compound; system; functional; d(Si–Si) for the bond to the leaving group [angstrom]; modulus of the imaginary frequency ω_i [cm⁻¹]; Si···O distance for the bond being formed [angstrom]; ∠(forming bond, bond to LG) [degrees]
fourth transition state in the aqueous cleavage of the Si-Si bond of SiF3-Si(SiH3)(GeH3)2 (a cluster model of SiGe) by HF2⁻; "3 further explicit waters, etchant at 1 mol/L, associative path; at this point: Si-O forms and H transfer"; B3LYP-D4/C-PCM; 4.989; 72; 3.102; 40